MoOCl₄(a) → MoCl₄(a) + O(a) on Si-terminated Mo₃Si(110) predosed to a coverage of 17.7 Mo atoms/nm², lateral cell area: 1.35 nm² | harmonic transition-state theory on rev-vdW-DF2 (remark: this method missed its lab check on clean surfaces' barriers; the saddle has no imaginary mode on a rigid slab; may be too fast, as any rise to the separated fragments isn't counted; a reactant or product has no intact minimum) | log10 of the reaction probability per collision from the gas (300 °C) 0.0
HfSiO4 in I41/amd, Sn on Hf's site, net spin 1 μB at charge -1 and 0 μB at charge -2 | hybrid DFT (HSE06) (remark: one charge is never the lowest (negative U); such values missed their lab check) | emission width at 0 K (electron capture at charge -1) 0.63 eV | emission width at 0 K (hole capture at charge -2) 0.61 eV
H₃O⁺-promoted hydrolysis of the Si–N bond of the Si3N4 model cluster Si(NHSiH₃)(OH)₂-NHSiH₃ in water, 3 added explicit waters, c(etchant) = 1 mol/L, along the associative path | ωB97M-V/C-PCM//B3LYP-D4 (remark: this method missed its lab check; in ωB97M-V/SMD it lies below a neighboring minimum, so is no barrier from that side) | Gibbs energy of the second transition state relative to the separated reactants (H transfer, 25 °C) 32.2 kJ/mol
(101)-oriented α-cristobalite SiO₂ with 2.4 O–TMS and 2.4 OH surface groups per 100 Å², band of the Si-C stretch of CH3 bonded to Si (one mode per cell) at the reacting site after the step O-H* + HfCl4 → O-HfCl3* + HCl, A_cell = 1.6 nm² | rev-vdW-DF2 (remark: one of several forms of this termination; the product may have lower forms) | mean length of the stretching bonds 1.875 Å